{"formula": "rhombohedral Ba₃Fe₃O₁₂B₂", "sg": "#166", "xc": "r2SCAN+U", "remark": "the magnetic order is undecided", "max. atomic moment [Bohr magnetons]": 3.98, "μ_0M [T]": 0.35, "Fermi-level spin polarization magnitude [%]": 100, "energy advantage of parallel spin alignment over the best alternative arrangement [meV per magnetic atom]": -49}
{"formula": "tetragonal Ti₃Mn₂Ba₄As₂O₉", "sg": "#107", "xc": "r2SCAN+rVV10", "magnetic moment [μB/atom]": 0.0}
{"formula": "tetragonal Bi₅PbIn₄", "sg": "#82", "xc": "DFT (r2SCAN)", "E_form [eV atom⁻¹]": 0.0}
{"formula": "rhombohedral ordered PbHf₀.₅Ti₀.₅O₃", "sg": "#160", "xc": "hybrid DFT (HSE06)", "calculated min. direct gap [eV]": 3.95, "mass per unit volume [g cm⁻³]": 9.18, "formation energy ΔE_cp relative to the most competing phases [meV atom⁻¹]": 39}